DFT results

r2SCAN meta-GGA predicts that an In atom (neighbours O at 2.10, 2.20, 2.23, 2.24 and 2.41 Å; H at 1.80 Å; nearest metal Zn at 3.09 Å; 1.8 Å from the defect) at an O vacancy holding one H (charge -1; as H on metal; the missing O was bonded to 3 In and 1 Ga; nearest metals Ga at 1.5 Å, Zn at 1.9 Å, Ga at 2.2 Å, Zn at 3.2 Å and Ga at 3.3 Å) in amorphous InGaZnO4 (remark: such values missed their lab check, which had only other elements; a learned potential made the glass; metals trap two of the electrons, and in HSE06 such forms are almost never as stable as charge +1) has an indium-115 quadrupolar coupling C_Q of -290 MHz and an asymmetry η_Q of the quadrupole coupling tensor of 0.73.